1. ScTi4Rh5 (P4/mmm), (110) surface, 8.4 Å thin film: HSE12s D(E) averaged from about 0.2 eV below to about 0.2 eV above E_F 0.454 states/eV per atom
2. Zr3Ag3S8 (R-3m), indium on the silver site (6-fold site), 1 out of 6: r2SCAN meta-GGA lattice parameter a 7.602 Å, lattice parameter c 18.93 Å, average distance from the dopant site to its 6 nearest neighbors 2.619 Å, change in cell volume per atom 1.069 %
3. Y2CdGe2 (P4/mbm), gallium on the germanium site, 1 out of 12: HSE06 hybrid DFT substitutional energy 0.3 eV
4. Tl2MnSnTe4 (I-42m): N12 (remark: not the ground state) computed largest eigenvalue gap in the neighborhood of the Fermi level 0.321 eV, computed highest occupied to lowest unoccupied eigenvalue gap 0.321 eV
5. NiAu2 (C2/m): MACE-MPA-0 (machine-learned potential) (remark: without LO-TO splitting) highest phonon wavenumber at q = 0 (without LO–TO splitting) 199 cm-1
6. CoPd2Ni2 (I4/mmm): r2SCAN meta-GGA D(E) averaged from about 0.4 eV below to about 0.4 eV above E_F 1.007 states/eV per atom, spin polarization near the Fermi level -70.64 %, maximum local spin moment 2.164 μB
7. Hf2Zr7 (P-62m), niobium on the hafnium site, 1 out of 6: HSE06 hybrid DFT D(E) averaged from about 0.4 eV below to about 0.4 eV above E_F 0.847 states/eV per atom
8. In8PAs6Sb (Fmm2), neutral phosphorus-on-arsenic antisite (site 1 of 2), supercell of 32 atoms: r2SCAN meta-GGA computed highest occupied to lowest unoccupied eigenvalue gap 0.129 eV
9. ZrPt6Ag (P4/mmm), neutral platinum-on-silver antisite, 32-atom cell, μ_i = μ_i(pure element): r2SCAN meta-GGA E_f 0.1 eV
10. ScZrBi (I4/mmm), Hf substituting for Zr, 1 in 10: GGA-PBEsol substitutional energy 0.3 eV
11. LaPdCuZn (R3m), In substituting for Zn, 1 in 8: PET-OMAD-S (machine-learned potential) substitutional energy -0.1 eV
12. Sr4N2BrI (R-3m), neutral Sr vacancy (site 2 of 2), 32-atom cell, from the pure elements: r2SCAN+D4 (remark: doubtful: it includes the strain energy of another functional's geometry) E_f 4.5 eV
13. Mo6TlS8 (R-3): GGA-PBEsol D(E) averaged from about 0.4 eV below to about 0.4 eV above E_F 0.610 states/eV per atom
14. VSn2S6 (R-3), two-dimensional structure, 2-layer: DFT-LDA WF 6.3 eV
15. M-YTaO4, molybdenum on the tantalum site, with 25% molybdenum: PBEsol+U net μ_spin per cell 0.999 μB, maximum local spin moment 0.842 μB
16. BeAg2SnS4 (I-42m): GGA-PBEsol single-crystal elastic constant C33 104.9 GPa, single-crystal elastic constant C44 28.79 GPa, Hill-averaged Poisson ratio 0.356, longitudinal acoustic velocity (polycrystalline average) 4.579 km/s, v_t (polycrystal) 2.166 km/s, θ_D^el 265.1 K
17. CuAl6 (I4/mmm): r2SCAN meta-GGA D(E) averaged from about 0.2 eV below to about 0.2 eV above E_F 0.331 states/eV per atom
18. Li4LaSb3O8 (I4mm): r2SCAN meta-GGA atomic volume 14 A^3/atom
19. Ti4SnC2P (P-6m2): r2SCAN meta-GGA E_f -1.0 eV per atom
20. Mg4IrPtSi2 (P-6m2), (11-20) surface, 10.5 Å thin film: r2SCAN meta-GGA WF 4.3 eV
21. Si7C (I-42m), B substituting for C, 1 in 8: r2SCAN meta-GGA substitutional energy 0.3 eV
22. ZnS (Cm), carbon on the sulfur site (site 4 of 5), 1 out of 20: r2SCAN+D3(BJ)-ATM substitutional energy 6.4 eV
23. Ga2AsSb (Pmn21), (100) surface, 10.4 Å thin film: GGA-PBEsol ionization energy 4.7 eV
24. Pb5Se2Te3 (Immm): HSE06 hybrid DFT atomic volume 33 A^3/atom
25. MoIr2Al (P4/mmm), (110) surface, 4.0 Å thin film: MS-PBEl (remark: doubtful: it includes the strain energy of another functional's geometry) surface energy per unit area 2.9 J/m2
26. CdTiO3 (Pmc21), zirconium on the titanium site, 1 out of 8: HSE06 hybrid DFT computed largest eigenvalue gap in the neighborhood of the Fermi level 3.954 eV, computed highest occupied to lowest unoccupied eigenvalue gap 3.954 eV; vs expt.: undoped CdTiO3 (phase not stated): band gap 2.8 eV
27. HfTaPd6 (P63/mmc), neutral Ta vacancy, 48-atom cell, from the pure elements: GGA-PBEsol E_f 1.5 eV
28. Ni10Si2Se3S (Amm2): rev-vdW-DF2 atomic volume 14 A^3/atom
29. high-pressure clinoenstatite (MgSiO3) (C2/c), Ag substituting for Si, 1 in 8: HSE06 hybrid DFT substitutional energy 12.4 eV
30. OsClBr3 (Cc), niobium on the osmium site, 1 out of 6: rVV10 substitutional energy -4.2 eV
31. A15 Nb3Au, vanadium on the niobium site, 1 out of 24: r2SCAN+D3(BJ)-ATM D(E) averaged from about 0.4 eV below to about 0.4 eV above E_F 1.084 states/eV per atom, spin polarization near the Fermi level 5.57 %, net μ_spin per cell 6.223 μB, maximum local spin moment 1.548 μB
32. Ba2MgAl2As4 (C2/m), neutral oxygen interstitial, supercell of 36 atoms: revM11 computed largest eigenvalue gap in the neighborhood of the Fermi level 5.601 eV, computed highest occupied to lowest unoccupied eigenvalue gap 5.601 eV